Computed values

Ti3Se4 (space group P6_3/m), Nb-for-Ti substitution, 1 of 12 replaced; hybrid DFT (HSE06) (remark: doubtful: the average over energy may be far from the value at the Fermi level itself, and can even change the other way); DOS within ~0.4 eV of EF 0.378 states/eV per atom
SrAg9Zn3 (space group C2/m), neutral interstitial O, calculated in a cell of 26 atoms; r2SCAN+D4; DOS within ~0.4 eV of EF 0.294 states/eV per atom
MgYAu2 (space group P63/mmc); DFT (PBEsol); DOS within ~0.4 eV of EF 0.530 states/eV per atom
Ba2Pt3CuGe4 (space group C222), Ni-for-Pt substitution (4-fold site), 1 of 9 replaced; hybrid DFT (HSE06); DOS within ~0.4 eV of EF 0.392 states/eV per atom
TaWS3Se (space group P1), P-for-Se substitution (next to 2 Ta and 1 W), 1 of 4 replaced; SOGGA; DOS within ~0.4 eV of EF 0.485 states/eV per atom
Zr4InTe8 (space group R-3m), neutral vacancy on the Zr sublattice (site 1 of 2), calculated in a cell of 26 atoms; DFT (r2SCAN); DOS within ~0.4 eV of EF 0.319 states/eV per atom
Hf5TiN5 (space group C2/m), neutral vacancy on the N sublattice (site 2 of 3), calculated in a cell of 33 atoms; DFT (PBEsol); DOS within ~0.4 eV of EF 0.393 states/eV per atom
In6Al2N5P3 (space group Cm), neutral N interstitial, 32-atom cell; DFT-LDA; DOS within ~0.4 eV of EF 0.135 states/eV per atom